SCAN predicts that titanium orthosilicate in F-43m (remark: doubtful) has a hole effective mass (harmonic mean over directions) of 1.661 mₑ. DFT-r2SCAN gives FeMn in Pm-3m a DOS near EF (about ±0.2 eV) of 0.837 states/eV per atom, a ⟨vF⟩ of 3.257 10⁵ m/s, a DOS spin polarization near EF of 91.09 %, a VRH shear modulus G of 45.90 GPa, a VRH Young's modulus of 122.9 GPa and an elastic stiffness coefficient c11 of 190.6 GPa. DFT-PBE predicts that ZnMnW in Ama2 has a density of 12.64 g/cm³, a mean NN distance of 2.409 Å, a unit cell dimension a of 7.817 Å, a length of lattice vector b of 8.354 Å, a c of 4.894 Å and an average distance from the W site to its 16 nearest neighbors of 2.864 Å. DFT-PBEsol gives Au4Co4YLaAs4 in Pm a volume per atom of 17 A^3/atom.